First-principles data

Task: estimate the r2SCAN+rVV10 result for the reaction HfI4 → HfI3* + I* at a full inhibitor layer of butanethiol (bound by BuSH → C4H9* + S* + ½ H2; 2.7 per nm²), less one molecule per cell, on pristine W(110) (1.48 nm² cell) (remark: not checked against measurements; the inhibitors move aside, over an unknown barrier).
Answer: ΔE_rxn (separated reactants → adsorbed products) -3.53 eV

Q: What does HSE06 give for N replacing F (NF) in α-aluminium fluoride in R-3c, #167 (remark: the host's gap may be too narrow)?
A: The (0/+) thermodynamic transition level above the valence band edge is 2.63 eV, the (0/+) thermodynamic transition level below the conduction band edge is 7.91 eV, the (−/0) thermodynamic transition level above the valence band edge is 7.04 eV, the (−/0) thermodynamic transition level below the conduction band edge is 3.50 eV, the (2−/−) thermodynamic transition level above the valence band edge is 9.46 eV and the (2−/−) thermodynamic transition level below the conduction band edge is 1.08 eV.

Task: estimate the HSE06 ΔSCF on r2SCAN+rVV10 geometries result for a C atom (bonded to 3 H and C; one of 4 alike) of intact adsorbed Zr(NEtMe)4 on hydroxylated (0001) surface of α-Al2O3 with a bridging OH density of 15.3 nm⁻² (coverage 0.73 per nm²) (remark: not checked against measurements).
Answer: core-level C 1s binding-energy shift (relative to C bonded to 3 H and C in gaseous Zr(NEtMe)4) -1.09 eV

Q: What does r2SCAN on r2SCAN+rVV10 geometries give for a C atom (in a molecule with no bond to the surface; bonded to 2 H, C and S) of intact adsorbed BuSH on amorphous SiO2 with 4.1 OH per nm² (coverage 0.69 per nm²) (remark: one small patch, and a learned potential made the glass; the surface is metastable, as it has a lower form)?
A: The ground-state QTAIM charge of C is -0.07 e, the Bader charge of C with the core hole (hole charge included) is -1.08 e and the increase in the adsorbate's Bader electron population with the core hole (an overestimate of the charge transfer) is 0.08.

Q: What does r2SCAN+rVV10 give for a (111)-oriented SrTiO3/BaTiO3 perovskite superlattice (2 and 2 cation planes in turn, stress-free, space group Cm, pseudocubic axes a ≤ b ≤ c) (remark: not checked against measurements)?
A: The cell length a is 3.948 angstrom, the unit cell parameter b is 3.949 angstrom, the c is 3.954 angstrom, the V per formula unit is 61.66 Å³, the average cation–anion–cation bond angle between linked octahedra is 173.9 degrees and the largest departure of a unit-cell angle from 90° is 0.2 degrees.

Q: What does r2SCAN+rVV10 give for the reaction Hf(NMe2)4 → C8H23HfN4* + H* (by C-H scission; Hf(NMe2)4 = tetrakis(dimethylamido)hafnium) at a full inhibitor layer of acetic acid (bound by AcOH + OH* → C2H3O2* + H2O; 3.8 per nm²) on disordered RuO2 on Ru(0001) with an OH density of 3.8 nm⁻² (ruthenium native-oxide model) (1.57 nm² cell) (remark: one patch of a glass that a learned potential made)?
A: The r‡(H–O) for the reacting atoms is 1.18 angstrom, the r‡(C–H) for the reacting atoms is 1.44 angstrom and the r‡(C–Ru) for the reacting atoms is 3.05 angstrom.

Q: What does HSE06 give for Zr on Al's site next to a vacancy of Al in wurtzite AlN in P63mc (in its lowest form at each charge) (remark: not checked against measurements)?
A: The minimum eigenvalue of the elastic dipole tensor P(q = -1), electron chemical potential at the VBM (positive for a defect that expands the host) is -3.6 eV, the intermediate principal double-force moment of the defect (elastic dipole, positive = expansive), charge -1, Fermi level at the top of the valence band is 23.1 eV and the largest elastic dipole eigenvalue at charge -1, Fermi energy at the valence-band maximum (positive if the lattice expands) is 24.5 eV.

Task: estimate the r2SCAN ΔSCF result for an O atom (of a hydroxyl; neighbours Ga at 1.90 Å (which has 4 O), Ga at 1.96 Å (4 O); H at 0.995 Å; 0.99 Å from the defect) at an O vacancy holding two H (charge +2; as one H on metal and a hydroxyl; the missing O was bonded to 2 In and 1 Ga; nearest metals Ga at 1.9 Å, In at 2.1 Å, In at 2.2 Å, Ga at 3.2 Å and Ga at 3.2 Å) in amorphous indium gallium zinc oxide with an atomic ratio of In:Ga:Zn = 1:3:2 (remark: a learned potential made the glass; without the cell's charged background, about 0.2 eV higher per unit of positive charge).
Answer: E_B(O 1s) − ⟨E_B(O 1s, defect-free film)⟩ 1.47 eV

Q: What does PBEsol give for an isolated Ru adatom on Ru(0001) with 0.25 ML of Sb substituted into the surface layer (remark: functionals disagree on its spin; the added element's arrangement is assumed)?
A: The adatom–Ru bond length (shortest) at the lowest-barrier diffusion transition state is 2.23 angstrom, the h_TS of the easiest hop (zero at the clean surface's outermost atom) is 1.48 angstrom, the net Bader charge at the saddle point of the lowest-energy hopping path is -0.13 e and the absolute Hirshfeld spin moment of the adatom at the saddle point of the easiest hop is 0.00 Bohr magnetons.

Q: What does LDA give for monolayer SnSe in the SnS structure (at +2% strain along the armchair axis with the other axis held, relaxed from a polar start) (remark: not checked against measurements)?
A: The absolute VBM position (referenced to the vacuum above) is -4.386 eV and the E_CBM − E_vac (top side) is -3.759 eV.

Q: What does binary-encounter-Bethe (BEB) theory on Hartree-Fock orbitals with an ωB97M-V threshold give for gaseous InBr2 (name: indium dibromide) (remark: not checked against measurements)?
A: The total ionization cross section at an incident electron energy of 10 eV is 0.154 Å², the total ionization cross section at an incident electron energy of 12 eV is 0.685 Å², the total ionization cross section at an incident electron energy of 15 eV is 2.82 Å², the total ionization cross section at an incident electron energy of 20 eV is 5.89 Å², the total ionization cross section at an incident electron energy of 30 eV is 9.20 Å² and the total ionization cross section at an incident electron energy of 50 eV is 11.6 Å².

Q: What does r2SCAN with semicore states give for a Ga atom (bonded to 5 O at 1.85 to 2.08 Å) in amorphous indium gallium zinc oxide with an atomic ratio of In:Ga:Zn = 1:2:1 (defect-free, quenched sample 1) (remark: such values missed their lab check; a learned potential made the glass)?
A: The ⁷¹Ga QCC (C_Q) is -24.6 MHz.

Task: estimate the HSE06 on r2SCAN geometries result for an O atom (of a hydroxyl; neighbours Zn at 2.03 Å (which has 4 O), In at 2.19 Å (5 O), Zn at 2.42 Å (5 O); H at 0.977 Å; 0.98 Å from the defect) at interstitial H (charge +1; as a hydroxyl; nearest metals Ga at 2.3 Å, Zn at 2.5 Å, Zn at 2.5 Å, In at 2.6 Å and Zn at 2.7 Å) in glassy InGaZnO4 (remark: such values missed their lab check; a learned potential made the glass).
Answer: ¹⁷O quadrupolar coupling constant C_Q -5.53 MHz and EFG tensor asymmetry 0.84

Task: estimate the HISS result for a carbon divacancy (VC–VC) in 4H-silicon carbide (on the quasi-cubic site of C and the quasi-cubic site of C, net spin 1 μB at charge -1 and 0 μB at charge -2) (remark: this method missed its lab check).
Answer: (2−/−) thermodynamic transition level above the valence band edge 3.24 eV and (2−/−) thermodynamic transition level below the conduction band edge 0.45 eV

Task: estimate the a collision-limit estimate on r2SCAN-D4//PBE0-D3(BJ) result for the gas-phase reaction ZrCl4(NH3) → ZrCl4 + NH3 (remark: not checked against measurements).
Answer: log10 of an upper bound on the high-pressure rate constant in s⁻¹ at 200 °C 7.1, log10 of an upper bound on the high-pressure rate constant in s⁻¹ at 300 °C 8.7 and log10 of an upper bound on the high-pressure rate constant in s⁻¹ at 400 °C 9.9

Q: What does ωB97X-D3(BJ) give for the oxidative addition reaction Ru(CO)3 + N2H4 → Ru(NH2)2(CO)3 in the gas phase?
A: The ΔS_rxn at 298 K and 1 bar is -171.0 J/(mol K) and the change in zero-point energy on reaction is -0.3 kJ mol⁻¹.

Task: estimate the PBEsol result for Pd replacing Co (PdCo) in CoSi2 (cobalt disilicide) in Fm-3m, #225 (remark: not checked against measurements).
Answer: defect formation energy relative to the lowest-energy Pd site at the Co-rich limit where a native defect becomes spontaneous 0.00 eV, defect formation energy relative to the lowest-energy Pd site at the Si-rich limit where a native defect becomes spontaneous 0.00 eV and formation energy relative to the most stable Pd site, at the midpoint of the chemical potential range 0.00 eV

Q: What does r2SCAN give for an In atom (bonded to 5 O; 3.93 Å from the defect) at an O vacancy holding one H (charge +1; as H on metal; the missing O was bonded to 1 In, 1 Ga and 2 Zn; nearest metals Ga at 1.7 Å, Zn at 2.1 Å, In at 2.5 Å, Zn at 2.8 Å and Zn at 3.5 Å) in amorphous In-Ga-Zn oxide (In:Ga:Zn = 4:2:3) (remark: not checked against measurements; a learned potential made the glass; without the cell's charged background, about 0.2 eV higher per unit of positive charge; with the core hole its sign may differ)?
A: The initial-state ΔBE(In 1s) vs. the In mean in the defect-free film is 0.15 eV and the initial-state In 1s core-level binding energy shift relative to the same atom in the defect-free structure is 0.27 eV.

Task: estimate the HSE06-D3(BJ)//r2SCAN+rVV10 result for the reaction O-H* + MoCl5 → O-MoCl4* + HCl at a full inhibitor layer of (dimethylamino)trimethylsilane (bound by SiMe3(NMe2) + H* → SiC3H9* + C2H7N; 2.5 per nm²), less one molecule per cell, on a-HfO2 (6.7 OH/nm²) (1.19 nm² cell) (remark: not checked against measurements; one patch of a glass that a learned potential made).
Answer: reaction energy from the separated reactants to the separated products -1.70 eV

Q: What does r2SCAN+rVV10 give for the reaction H* + H* → H2(g) (recombinative desorption) at two neighbouring atoms of a step's edge (Si-H and Si-H) on H-passivated Si(001)-(2×1) with nonrebonded SB step edges (4.73 nm² cell) (remark: not checked against measurements; its electronic state is in doubt)?
A: The ΔE_r to the adsorbed product state, prior to desorption is 2.24 eV and the E_des of the gaseous product is 0.04 eV.

Q: What does ωB97M-V//PBE0-D3(BJ) give for the gas-phase reaction SiH3OC(CF3)(CHC(CF3)(O)) → SiH2OC(CF3)(CHC(CF3)(O)) + H?
A: The Δ_rH(298 K) is 168.0 kJ mol⁻¹.

Task: estimate the harmonic transition-state theory on r2SCAN+rVV10//rev-vdW-DF2 result for (CH3)3CNH2(a) → (CH3)3CNH(a) + H(a) on the Si-terminated (110) face of Mo3Si (remark: the same calculation in rev-vdW-DF2 missed its lab check on barriers).
Answer: log10 of the forward rate constant in s⁻¹ at 200 °C 1.5, log10 of the forward rate constant in s⁻¹ at 300 °C 3.6, log10 of the forward rate constant in s⁻¹ at 400 °C 5.1, log₁₀(k_−1/s⁻¹), reverse step, per site with θ = 1 for each reacting adsorbate, T = 300 °C 3.2 and log10 of the fraction of gas-phase collisions with the surface that lead to reaction at 300 °C -3.2

Task: estimate the RPBE on r2SCAN+rVV10 geometries result for one Mo atom on free-standing pristine monolayer h-BN, at 6% biaxial tension (remark: not checked against measurements; assumes that the spin changes freely).
Answer: permeation barrier across the sheet, referenced to the landing site 3.42 eV

Task: estimate the r2SCAN+rVV10 result for Ce-alloyed polar Pca2₁ HfO2 with Ce on 12.5% of cation sites (stress-free, one quasi-random Hf28Ce4O64 cell, uniform polarization reversal through the tetragonal structure) (remark: this method missed its lab check; real films switch at far lower fields).
Answer: forward intrinsic coercive field (maximum-slope estimate from the switching path) 14.8 MV/cm and intrinsic coercive field for backward switching, from the steepest slope of the energy path 14.3 MV/cm

Q: What does scalar-relativistic LDA give for a two-atom system of uncharged Pd and Os in free space (lowest electronic state found, classical scattering by the repulsive part of the potential, by centre-of-mass energy) (remark: not checked against measurements)?
A: The momentum-transfer cross section at 100 eV is 4.91 Å², the momentum-transfer cross section at 300 eV is 3.33 Å², the momentum-transfer cross section at 1000 eV is 2.00 Å² and the momentum-transfer cross section at 3000 eV is 1.14 Å².

Task: estimate the LAK on r2SCAN geometries result for an O atom (bonded to 2 In and 2 Zn at 1.92 to 2.13 Å) in amorphous indium-zinc oxide (1:1 In:Zn) (defect-free, quenched sample 2) (remark: such values missed their lab check; a learned potential made the glass).
Answer: ¹⁷O quadrupolar coupling constant C_Q 1.31 MHz

Task: estimate the r2SCAN+rVV10 result for a free-standing (110) film of 11 cation layers cut from zinc blende (F-43m) ZnO (indexed on a 4.5 × 4.5 × 4.5 Å cell, bare) (remark: this method missed its lab check).
Answer: percent change in the distance between cation planes 1 and 2 with respect to the bulk (counting inward from each surface and averaging the two) -17.6 %, percent change in the distance between cation planes 2 and 3 with respect to the bulk (counting inward from each surface and averaging the two) 4.4 %, percent change in the distance between cation planes 3 and 4 with respect to the bulk (counting inward from each surface and averaging the two) -2.0 %, percent change in the distance between cation planes 4 and 5 with respect to the bulk (counting inward from each surface and averaging the two) 0.7 % and percent change in the distance between cation planes 5 and 6 with respect to the bulk (counting inward from each surface and averaging the two) -0.3 %

Q: What does r2SCAN with semicore states give for an O atom (bonded to 4 Zn at 1.92 to 2.17 Å) in amorphous indium-zinc oxide (1:3 In:Zn) (defect-free, quenched sample 1) (remark: such values missed their lab check; a learned potential made the glass)?
A: The ¹⁷O quadrupolar coupling constant C_Q is -2.15 MHz.

Task: estimate the r2SCAN on r2SCAN+rVV10 geometries result for one N2 molecule in Ta2O5 with an amorphous structure (remark: not checked against measurements; a learned potential made the glass; in some cells a lower path may be missing, or what the saddle joins is unconfirmed, or the top is approximate, as no saddle converged).
Answer: median permeation activation energy E_P (5 cells, maximum along the most favorable pathway through the glass, measured from the free gas) 2.96 eV and 5-cell median of the bottleneck energy on the easiest diffusion path through the glass, relative to the most stable site 2.47 eV

Q: What does B2GP-PLYP-D3(BJ)//ωB97X-D3(BJ) give for the gas-phase dissociative electron attachment e⁻ + InPhCl2 → InPhCl + Cl⁻ (remark: not checked against measurements)?
A: The thermochemical threshold E_th(0 K) is 0.39 eV.

Q: What does HSE06 on r2SCAN geometries give for heavily phosphorus-doped 3C-SiC (F-43m, doping concentration 1.8×10²¹ cm⁻³, 3.7% Si-site substitution) (periodic array of neutral dopants, at the undoped r2SCAN lattice, no spin-orbit coupling) (remark: not checked against measurements)?
A: The E_F − E_C (undoped host with the same number of electrons in jellium) is 0.745 eV.

Task: estimate the ωB97X-D3(BJ) result for gaseous Al(Si(OSiH3)3)(CH3CH(CH3)O)(CH3).
Answer: electric dipole moment 0.93 D